First-principles data

At the rev-vdW-DF2//r²SCAN+rVV10 level, the reaction O-H* + LaCp3 → O-La(C5H5)2* + CpH (first ligand exchange) on SiO2(101) (α-cristobalite, 4.9 single silanols/nm²) (1.63 nm² cell) (remark: r2SCAN+rVV10 missed its lab check on barriers) shows an activation energy Ea measured from the adsorbed state of 0.63 eV, a saddle-point energy relative to the reactant asymptote of -0.82 eV and an activation barrier for the reverse reaction, starting from the adsorbed products of 0.42 eV. At the hybrid DFT (HSE06) level, technetium at the aluminum position (Tc(Al)) in AlN (charge -2, spin 2, about Cs symmetry, nucleus: Al with 4 N at 1.82 to 1.91 Å, 3.01 Å from the atom with the most spin, mean of 2 alike) shows an aluminum-27 nuclear quadrupole coupling eQV_zz/h of -5.79 MHz, an EFG asymmetry parameter η of 0.63, a ∫(ρ↑ − ρ↓) dV over the atom's Voronoi cell of 0.026 electrons, a spin-up minus spin-down s occupation in the atom's PAW sphere of 0.001 electrons, a p-projected spin magnetization within the atom's PAW sphere of 0.004 electrons and a d-projected spin magnetization within the atom's PAW sphere of 0.005 electrons. According to r²SCAN ΔSCF, an In atom (with a share of the trapped electrons; neighbours O at 2.10, 2.20 and 2.21 Å; nearest metal In at 2.86 Å; 1.7 Å from the defect) at an O vacancy with one H 3.1 Å away (charge -1; as H on metal; the missing O was bonded to 1 In, 1 Ga and 2 Zn; the metals nearest to the vacant site are In at 1.7 Å, In at 2.1 Å, Zn at 2.2 Å, Ga at 2.7 Å and Zn at 3.2 Å) in amorphous In-Ga-Zn oxide (In:Ga:Zn = 1:1:2) (remark: not checked against measurements; a learned potential made the glass; metals trap two of the electrons, and in HSE06 such forms are almost never as stable as charge +1; includes a lasting rearrangement of the glass; without the cell's charged background, about 0.2 eV higher per unit of positive charge) has an In 3d BE shift vs. mean In BE of the defect-free film of -0.16 eV. At the rev-vdW-DF2 level, Sn adatom on θ-TaN(0001) with 1 ML NH at the next N sites (remark: the same calculation in r2SCAN+rVV10 missed its lab check on metal adatoms; an idealized termination) shows an Eb of the adatom relative to the free atom (negative = bound) of -2.625 eV. According to ωB97M-V/SMD//B3LYP-D4, the cleavage of the W–O bond by aqueous Cl⁻ in the WO2(OH)-OWO2OH cluster model of WO3 (3 further explicit waters, etchant at 1 mol/L, a path on which the metal first binds the new group) (remark: this method missed its lab check; includes the metal's uptake of water; the metal may hold too few waters; forms with a further bridge, which can be much lower, were left out) has an electronic energy ΔE of the prereaction complex referenced to the free reactants of -116.8 kJ mol⁻¹, an electronic energy of the first transition state (W-Cl bond formation) relative to the separated reactants of -112.4 kJ mol⁻¹, an electronic energy of the intermediate (bond intact, new non-water ligand on the metal) relative to separated reactants of -126.8 kJ mol⁻¹ and an E_elec(PC) rel. to isolated reactants of -79.3 kJ mol⁻¹. At the LAK on r²SCAN geometries level, an O atom (bonded to 2 Ga and 2 Zn at 1.90 to 2.05 Å) in amorphous oxide with a metal composition of In:Ga:Zn = 2:1:2 (defect-free, quenched sample 6) (remark: such values missed their lab check; a learned potential made the glass) shows an oxygen-17 quadrupolar coupling C_Q of -2.28 MHz. At the DFT (r2SCAN) level, a regular Ge-Ge bond near the interface of GeO2 on Ge(001) (1.1 Å into the Ge from interface 1, total charge 0, reaction: Ge-Ge + HCl → Ge-Cl + H-Ge) (remark: one path at one site in one model; may include a change elsewhere in the stack; an end point may not be fully relaxed; the path dips below its end; not checked against measurements) shows a relative energy of the final state (zero: separated neutral site and HCl gas molecule) of 1.82 eV. According to PBEsol on r²SCAN geometries, interstitial Ni in amorphous Ta3N5 (charge +2, mean over cells) (remark: not checked against measurements; a learned potential made the glass; an electronic state is unsure; charge or spin leaves the guest in some cells; a lower path may be missing) has a migration energy barrier to a distance of 10 Å, referenced to the lowest site of 1.65 eV. At the G₀W₀@r²SCAN + r²SCAN relaxation energies level, bismuth substituting for aluminum in Al8SbAs7 in F-43m (an ordered alloy, on the 16e site with 4 As neighbours at a mean 2.48 Å) (remark: spin-orbit coupling matters here, and is left out; not converged with the cell's size; not checked against measurements) shows an E(1+/0) - E_VBM of 0.82 eV. According to DFT (r2SCAN), fluorine at the selenium position (F(Se)) in ZnSe (charge +1, F relaxed off the site) has a fluorine–zinc separation (2 closest Zn atoms neighbouring F or its initial position) of 2.02 Å and a F–Zn distance (3rd to 4th nearest Zn among the neighbors of F and of its initial site) of 3.34 Å. According to LC-ωPBE-D3(BJ)/SMD//B3LYP-D4, the aqueous cleavage of the Si-Si bond of Si(OH)3-SiH2SiH3 (a cluster model of silicon) by water (3 further explicit waters, in pure water, associative path) (remark: this method missed its lab check; the change with temperature is unreliable) has a log10 of the reaction rate per bond in 1/s from the Eyring equation for pure water at 80 °C of -4.1 and a log10 of the reaction rate per bond in 1/s from the Eyring equation for pure water at 160 °C of -2.6. At the r²SCAN on HSE06 geometries level, a lanthanum–tantalum defect pair (La(Zr)–Ta(Zr)) in monoclinic ZrO2 in P21/c (charge -1, spin 1/2, about C1 symmetry, nucleus: Zr with 7 O at 2.05 to 2.27 Å, 3.41 Å from the atom with the most spin) (remark: not checked against measurements) shows an e²qQ/h (⁹¹Zr) of -23.2 MHz. According to binary-encounter-Bethe (BEB) theory on G0W0 levels//ωB97X-D3(BJ), gaseous RhCl2(OH) (name: dichloro(hydroxo)rhodium) (remark: not checked against measurements; a ground state's spin is unsure) has a maximum total EI cross section of 14.5 Å² and a position of the maximum in the electron ionisation cross-section of 77 eV. According to HSE06 ΔSCF on r²SCAN geometries, copper at the gallium position (Cu(Ga)) in GaN (charge -2, atom: Cu with 4 N at 2.03 to 2.08 Å, part of the defect) (remark: such values missed their lab check, which had only other elements) has a Cu 2p core-level shift with respect to the copper interstitial in the +1 charge state of -4.40 eV. At the hybrid DFT (HSE06) level, a fluorine–scandium defect pair (F(O)–Sc(Hf)) in o-HfO2 in Pca21 (charge -1, spin 1/2, on the O site with 3 Hf at a mean 2.10 Å, about C1 symmetry) (remark: this charge is never the stable one; the electron may be partly the host's own) shows a N↑ − N↓ summed over all F atoms of 0.08 electrons, a N↑ − N↓ summed over all Hf atoms of 0.61 electrons, a N↑ − N↓ summed over all O atoms of 0.31 electrons and a N↑ − N↓ summed over all Sc atoms of 0.01 electrons. According to HSE06 on r²SCAN geometries, an In atom (bonded to 6 O; to 5 O without the defect; 3.56 Å from the defect) at an O vacancy with one H 2.5 Å away (charge -1; as H on metal; the missing O was bonded to 2 Ga and 1 Zn; the metals nearest to the vacant site are Ga at 1.4 Å, Zn at 1.6 Å, Ga at 2.9 Å, Ga at 3.4 Å and Zn at 3.4 Å) in amorphous oxide with a metal composition of In:Ga:Zn = 2:3:1 (remark: such values missed their lab check, which had only other elements; a learned potential made the glass; metals trap two of the electrons, and in HSE06 such forms are almost never as stable as charge +1) has a ¹¹⁵In quadrupole coupling C_Q (eQV_zz/h) of -340 MHz. According to r²SCAN-D4/SMD//B3LYP-D4, the breaking of the Ga-As bond in a cluster model of GaAs, Ga(OH)2(H2O)-AsH2, on reaction with OH⁻ in the aqueous phase (2 further explicit waters, etchant at 1 mol/L, hydrolysis) (remark: this method missed its lab check; the change with temperature is unreliable; the metal has fewer neighbors than in many solids, so may react far more easily than its film; the metal may hold too few waters; ωB97M-V's barriers on metals are below measured ones) has a decadic logarithm of the Eyring–Polanyi rate per bond in s⁻¹ at 80 °C with etchant at 1 mol dm⁻³ of -0.1. At the hybrid DFT (HSE06) level, nickel at the lanthanum position (Ni(La)) in hexagonal La2O3 in P-3m1 (net spin 6 μB at charge +3 and 5 μB at charge +2) (remark: the same atoms are lower as another defect; the spin is unsure; the host also self-traps holes; from an extrapolated curve; such barriers missed their lab check, and real ones can be far lower) shows a classical activation energy for hole capture at charge +2, from the CC diagram of 0.06 eV and a Marcus barrier for hole capture in charge state +2 of 0.07 eV. According to DFT (r2SCAN), a Ga atom (with a share of the trapped electrons; neighbours O at 1.87, 1.93 and 2.01 Å; nearest metal In at 2.56 Å; 3.28 Å from the defect) at interstitial H (charge -1; as a hydroxyl; nearest metals In at 2.4 Å, Ga at 2.5 Å, Ga at 2.7 Å, In at 2.8 Å and In at 2.8 Å) in amorphous oxide with a metal composition of In:Ga:Zn = 1:4:1 (remark: not checked against measurements; a learned potential made the glass; metals trap two of the electrons, and in HSE06 such forms are almost never as stable as charge +1; includes a lasting rearrangement of the glass; without the cell's charged background, about 0.2 eV higher per unit of positive charge; with the core hole its sign may differ) has an initial-state Ga 1s binding energy relative to the average for gallium in the defect-free film of 0.04 eV and an initial-state gallium 1s core-electron binding energy minus that of the same atom without the defect of 0.15 eV. At the hybrid DFT (HSE06) level, O_i near the o-Hf0.5Zr0.5O2(100)/a-SiO2 interface (0.4 Å into the orthorhombic Hf0.5Zr0.5O2 from interface 2, bonded to 1 Hf + 1 Si + 1 Zr at charge +2, bonded to 1 Hf + 1 Si + 1 Zr at charge -2) (remark: one site in one model; its rebonding leaves an atom further out short of a bond; the defect moves or rebonds away from this site; its depth differs with its charge) shows a total spin moment in charge state +2 of 0.00 μ_B, a shortest bond length of the O atom, to Si, charge state +2 of 1.640 Å and an IAO atomic charge of O for the defect in charge state +2 of -0.85 e. At the spin-polarized r²SCAN+rVV10 on geometries relaxed without spin level, a short-circuited oxide capacitor of tetragonal PbTiO3 (001) (P4mm) on SrRuO3(001) and under SrMoO3(001), both electrodes with SrO termination (17 cation planes thick, ending in TiO2, cubic perovskite SrRuO3 and cubic perovskite SrMoO3 strained to fit the film, abrupt single-domain model, polarized away from the top interface, reached by spontaneous reversal from the opposite polarity) (remark: the same calculation in HSE06 missed its lab check; carriers spilled into the film in r2SCAN+rVV10, so barriers and fields reflect a pinned band edge, not the interface) shows an electron SBH at the interface on the tail side of the polarization vector of 0.80 eV, an electron injection barrier at the electrode to which the polarization points of -0.33 eV, a hole barrier height for polarization directed away from the interface of 1.18 eV and a Φp (P pointing toward the interface) of 2.30 eV. According to DFT (PBEsol), cation-codoped polar orthorhombic Hf0.5Zr0.5O2 containing Ca (6.25% of cation sites) and Ta (12.5% of cation sites) (stress-free, one quasi-random Hf13Zr13Ta4Ca2O64 cell, single domain, axis 1 the long one and 3 along the polarization as counted from fluorite) (remark: not checked against measurements) has an e33 piezoelectric coefficient of -1.56 C m⁻², an e31 piezoelectric coefficient of -1.72 C m⁻², an e32 piezoelectric coefficient of -1.59 C m⁻², an e15 piezoelectric coefficient of -0.18 C m⁻² and an e24 piezoelectric coefficient of 0.80 C m⁻². According to rev-vdW-DF2, an ordered monolayer of the phosphonic acid C11H25O3P (R-PO(OH)2 → RPO3H* + H*, R = undecyl, H* on a surface anion) on bare w-ZnO(10-10) (2.98 molecules per nm², 1 per cell) (remark: this kind of calculation missed its lab check) has a height of the monolayer's topmost atom above that of the uncoated surface, excluding hydrogen atoms of 10.7 Å. According to CCSD(T)//ωB97X-D3(BJ), the gas-phase ion-pair formation e⁻ + Sc(OH)(OEt)2 → Sc(OH)(OEt)⁺ + OEt⁻ + e⁻ (remark: not checked against measurements) has a thermodynamic threshold energy at 0 K of 9.24 eV. According to r²SCAN with HSE06 band edges, Co on Zr's site in PbZrO3 in Pbam (in the growth that favours it most, with chemical potentials relative to the elements of -1.77 eV for Co and -9.04 eV for Zr) (remark: not checked against measurements) has an E_f(q = -1, EF = E_VBM) of 2.64 eV, an E_f(q = -2, EF = E_VBM) of 4.26 eV, an E_f(q = -3, EF = E_VBM) of 7.81 eV, an E_f(q = -4, EF = E_VBM) of 11.38 eV, an E_f(q = -5, EF = E_VBM) of 14.90 eV and a formation energy (EF = Eg/2) of 0.40 eV. At the binary-encounter-Bethe (BEB) theory on G0W0 levels//ωB97X-D3(BJ) level, gaseous Mo(NtBu)2(NH2)2 (name: diamidobis(tert-butylimido)molybdenum) (remark: not checked against measurements) shows a maximum total EI cross section of 40.1 Å² and a position of the maximum in the electron ionisation cross-section of 72 eV. At the rev-vdW-DF2 level, Ru(CO)4* dissociation into Ru(CO)3* and CO* on the Al/Ru-terminated RuAl(110) surface (remark: this method puts whole depositions too far uphill; a bond is so stretched that an adsorbate may be little more than its pieces; a ligand is bound by another atom than usual) shows a ΔE of reaction with adsorbates at infinite separation of 0.12 eV. According to r²SCAN + Landauer transport, interstitial O at the Σ3 (112)[1-10] symmetric tilt grain boundary in L12 Al3Sc (1.22 solute atoms per nm²) (remark: this method missed its lab check on pure metals' clean boundaries; may not be converged) has a change in specific resistance relative to the clean grain boundary of -0.010 fΩ m², a specific resistance (resistance × area) of 1.76 fΩ m², a mean electron reflection probability of 49.8 % and a Landauer conductance divided by cross-sectional area of 0.2821 ×10¹⁵ S/m². According to DFT (r2SCAN), a Zn atom (bonded to 5 O; 3.28 Å from the defect) at an O vacancy holding one H (charge +1; as H on metal; the missing O was bonded to 4 Zn; nearest metals Zn at 1.9 Å, Zn at 1.9 Å, Zn at 2.4 Å, Zn at 3.1 Å and Zn at 3.2 Å) in amorphous In-Zn oxide (In:Zn = 1:2) (remark: such values missed their lab check; a learned potential made the glass) has a ⁶⁷Zn NMR quadrupolar coupling parameter C_Q of 13.7 MHz and an EFG asymmetry parameter η of 0.83. According to rev-vdW-DF2, the surface step Rh(acac)3* → Rh(CH3C(O)CHC(CH2)O)(acac)2* + H* on a slab of Rh(211) carrying 1.1 preadsorbed acetylacetonate per nm² (1.78 nm² cell, acac: acetylacetonate) (remark: this method missed its lab check on clean surfaces' barriers; the barrier may be too high, as the path starts above the reactants' lowest state) has a forward activation barrier from the adsorbed reactant of 0.73 eV and a transition-state destabilization relative to the clean surface, both energies referenced to the gas (positive = less stable) of 0.46 eV. At the DFT (r2SCAN) level, Zn-on-Si substitutional defect near the amorphous SiO2/amorphous InGaZnO4 heterointerface (1.1 Å into the amorphous SiO2 from interface 1, at a site bonded to 4 O, Fermi level at the VBM of amorphous InGaZnO4, against hcp Zn and Si) (remark: one site in one model; not converged with the cell's size; not checked against measurements) shows a defect formation energy in charge state +1 of 7.78 eV. At the r²SCAN+rVV10//rev-vdW-DF2 level, the reaction BH2OC(CF3)(CHC(CF3)(O))* → hfac* + BH2* on Ru(0001) (hfac: hexafluoroacetylacetonate) (remark: the same calculation in rev-vdW-DF2 missed its lab check; a lower, chelated state may have been missed) shows a forward activation barrier from the adsorbed reactant of 0.74 eV.